Computed values

Formula & Case & Theory & Remark & Result \\
\hline
tetragonal P42/nmc HfO$_2$ with Al and Nb substituting 6.25% and 6.25% of the cations, respectively & relaxed lattice parameters and positions (zero stress), one Hf$_{28}$Al$_2$Nb$_2$O$_{64}$ SQS, no configurational averaging & DFT (LDA) & the same calculation in r2SCAN+rVV10 missed its lab check; the tetragonal cell is distorted, and is tetragonal only on average; the cell is held, and may deform if free; the atoms moved further after the cell was relaxed, which leaves some stress & average clamped static dielectric constant 33.1; minimum principal static dielectric constant (clamped, constant strain) 18.0; ε$_2$^S (static, ε$_1$^S ≤ ε$_2$^S ≤ ε$_3$^S, principal values) 35.0; greatest principal value of the static relative permittivity tensor at zero strain change 46.2 \\
nitrogen incorporated in place of oxygen in the amorphous In$_2$O$_3$ network & at an O site with original In–O bond lengths of 2.12, 2.13, 2.26 and 2.36 Å & DFT (r2SCAN) & a learned potential made the glass; not checked against measurements, and a related check on crystals missed; the RPA puts such levels lower in energy; one site in one model & (+/-) CTL below the CBM 0.31 eV \\